Simulation summary

Ge2Sc2Te5 (P-3m1), P-3m1 order with 0% unlike pairs by PET-OMat-S (machine-learned potential) (remark: doubtful: it includes the strain energy of another functional's geometry) => total energy with respect to the P-3m1 configuration with 29% unlike-atom pairs 58.70 meV atom⁻¹